DFT results

Task: estimate the r²SCAN result for the (01-18) face of Sc2HfN2 [R-3m].
Answer: work function 2.63 eV

Q: What does HSE06 give for FeMoO4 [P-1]?
A: The computed band gap is 1.89 eV.

Q: What does r²SCAN give for the (21-30) face of HfZr4N [P6_3/mmc]?
A: The work function is 3.26 eV.

Task: estimate the r2SCAN+rVV10 result for BiSb3 [R-3m].
Answer: incompressibility 38 GPa